With a mean-field microkinetic model on rev-vdW-DF2 (worse than guessing on published processes), we obtain for thermal atomic layer deposition of rhodium on Rh(211) from cyclopentadienylbis(ethylene)rhodium(I) with N2H4 as the co-reactant (doses: 10 Pa for 2 s then 100 Pa for 10 s, with 5 s purges) (remark: this model missed its lab check; every site acts as a step edge in the model; the precursor already loosens a ligand as it lands; the model has no sink for the precursor's carbon, so any that stays limits growth; no growth of Rh, with solid C favoured; that may be false, as this functional puts deposition too far uphill) a net GPC (Rh, 100 °C) of 0.00 atoms/nm² and a net GPC (Rh, 200 °C) of 0.00 atoms/nm².